1. rearranged form of bare monoclinic HfO2(001), then modified (O replaced by 2 F: 11.4 per nm²), recoil ejection of HfF from the surface, kick along the outward normal to the group HfF as a whole with ligands that it shared with its neighbours, which has 3 Hf-O, 3 Hf-F and 1 F-Hf bonds to the surface and whose Hf lies 1.41 Å below the highest atom, 1.06 nm² cell at 0 K: r2SCAN molecular dynamics (remark: not checked against measurements; may be off, as the trajectory didn't conserve energy well; it passes close to another atom; the threshold for a recoil of one of its atoms alone could be quite different) threshold kick energy for the Hf to escape as HfF₄ 21.0 eV